Computed values

PBE+D3(BJ) predicts that a free-standing 2D crystal of hexagonal SnSSe (P6₃mc, No. 186) (1-layer) (remark: doubtful) has an ionization potential of 6.30 eV.
LAK gives monoclinic ordered PdGe₀.₂₅Si₀.₇₅ (Pm, No. 6) a calculated band gap of 0.00 eV.
PBE+D3(BJ) predicts that a free-standing 2D crystal of monoclinic Sn₂GeSSe₅ (Cm, No. 8) (2 monolayers) has a cleavage energy of 0.39 J/m2.
RPBE+D3 predicts that a sheet of MgZnCl4 (P2/m) (1 layer) has an ionization potential of 7.84 eV.
DFT (r2SCAN) gives monoclinic WTa (100) (C2/m, No. 12) (6.4 Å thin film) a density of states within about 0.2 eV of the Fermi level of 1.048 states/eV per atom.
PET-OMat-S (machine-learned potential) gives a neutral Pt vacancy in PtBi2 (I4/mmm) (27-atom cell, Bi-rich) a formation energy of -0.07 eV.
DFT-PBEsol predicts that In2Si2O7 (C2/m) has a static dielectric constant of 9.4.
PET-OMat-S (machine-learned potential) predicts that monoclinic SrLiSbS₃ (001) (P2₁/c, No. 14) (12.1 Å thin film) has a surface energy of 0.29 J/m2.
PET-OMat-S (machine-learned potential) predicts that the (10-10) surface of NiCu2Al3 (P-3m1) (14.3 Å film) has a surface energy of 1.33 J/m2.
DFT-PBE gives Zn on the Cu site (Zn_Cu) in chalcopyrite AlCuS₂ (1-in-8 replacement) (remark: doubtful) a net spin moment of the cell of 0.161 μB and a largest spin moment on one atom of 0.015 μB.
optB88-vdW predicts that a free-standing 2D crystal of monoclinic ReMoS₄ (Cm, No. 8) (1-layer) has a formation energy of -0.69 eV/atom.
PET-MAD-S 1.6 (machine-learned potential) predicts that rhombohedral ordered Ta₀.₅Nb₀.₅C (101̄0) (R3̄m, No. 166) (5.4 Å thin film) has a surface energy of 3.55 J/m2.
DFT (r2SCAN) predicts that tetragonal NbTaCN (I4̄m2, No. 119) has a density of states within about 0.4 eV of the Fermi level of 0.390 states/eV per atom.
DFT (LDA) gives a free-standing 2D crystal of monoclinic BiSnSbTe₄ (C2/m, No. 12) (1-layer) an electron affinity of 4.56 eV.
r2SCAN+D3(BJ) gives a neutral Ga monovacancy (V_Ga) (next to 1 Ga and 3 Se) in trigonal Ga₃InSe₃S (P3m1, No. 156) (32-atom host supercell) (remark: doubtful) a net spin moment of the cell of 0.333 μB and a largest spin moment on one atom of 0.048 μB.
Measurements on undoped GaN (cubic, F-43m) find a band gap of 3.23 eV (300 K). PBE0 gives Fe substituting for Ga in zinc-blende GaN (F-43m) (1 in 16) a calculated widest gap near the Fermi level of 3.549 eV, a calculated gap between filled and empty levels of 3.549 eV, a net spin moment of the cell of 5 μB and a largest spin moment on one atom of 3.741 μB.